Computed values

| crystal | space group | system | theory | remark | result |
|---|---|---|---|---|---|
| the gas-phase dissociative electron attachment e⁻ + LaOBr → LaBr + O⁻ | - | - | ωB97M-V//ωB97X-D3(BJ) | not checked against measurements; a ground state's spin is unsure; spin-contaminated | reaction threshold energy from thermochemistry at 0 K 6.20 eV |
| RhAl(110) slab with Al/Rh termination and a CH3CH(CH2)CH3 adsorbate layer | - | lateral cell area: 1.01 nm² | optB88-vdW//rev-vdW-DF2 | not checked against measurements; a forced packing, past saturation | average formation energy per adsorbate at a coverage of 6.9 nm⁻², relative to gas-phase CH4 and H2 3.68 eV |
| reaction Ti(N(CH3)2)4(g) + Al(C2H5)3(g) → TiAl(s) + 2 HN(CH3)2(g) + 2 CH3NCH2(g) + 3 C2H4(g) + 3/2 H2(g) | - | - | ωB97M-V with measured sublimation enthalpies and rev-vdW-DF2's formation energy of the solid | this method missed its lab check | ΔH(298 K) of reaction 4.90 eV |
| aqueous cleavage of the Ge-O bond of GeH2(SiH3)-OH (a cluster model of SiGe) by OH⁻ | - | associative attack at 1 molar etchant, with 3 more water molecules included explicitly | ωB97M-V/SMD//B3LYP-D4 | this method missed its lab check | Gibbs free energy of the reactant complex relative to the separated reactants at 25 °C 15.4 kJ mol⁻¹; Gibbs free energy of the first transition state (Ge-O bond formation and H transfer) relative to the separated reactants at 25 °C 39.2 kJ mol⁻¹; ΔG_IM relative to the sum of the isolated reactants (adduct intermediate, T = 25 °C) 30.8 kJ mol⁻¹; G(TS2) − G(separated reactants) for Ge–O bond breaking with H transfer at 25 °C 38.4 kJ mol⁻¹; ΔG(separated reactants → product complex) at 25 °C 18.1 kJ mol⁻¹ |
| SiO2 | P3121, no. 152 | α-quartz phase, sheared on the (0001) plane in the [-12-10] direction, remaining stresses relaxed to zero | r²SCAN | the indices depend on the axes' setting, which may be turned 180° about c from the usual one; past the peak, where the crystal may have given way; past the first instability in r2SCAN | strain along the plane normal under 14.9% shear -1.4 % |
| gas-phase reaction PbI4 → PbI3 + I | - | - | a collision-limit estimate on CCSD(T)//PBE0-D3(BJ) | not checked against measurements | log10 of the upper limit to the high-pressure-limit rate constant (s⁻¹) at 200 °C 1.3; log10 of the upper limit to the high-pressure-limit rate constant (s⁻¹) at 300 °C 4.2; log10 of the upper limit to the high-pressure-limit rate constant (s⁻¹) at 400 °C 6.2 |
| gas-phase reaction BCl2(OSiMe3) → BCl2 + OSiMe3 | - | - | a collision-limit estimate on ωB97M-V//PBE0-D3(BJ) | not checked against measurements | log10 of the upper limit to the high-pressure-limit rate constant (s⁻¹) at 200 °C -50.5; log10 of the upper limit to the high-pressure-limit rate constant (s⁻¹) at 300 °C -38.2; log10 of the upper limit to the high-pressure-limit rate constant (s⁻¹) at 400 °C -29.6 |
| gas-phase reaction InMe2(dmp) + HF → InMe2F + NMe2Pr | - | dmp: 3-dimethylaminopropyl | PBE0-D3(BJ) | not checked against measurements | enthalpy change of the reaction at 298 K -47.3 kJ mol⁻¹; reaction entropy ΔS_r (298 K, 1 bar) 64 J/(mol K) |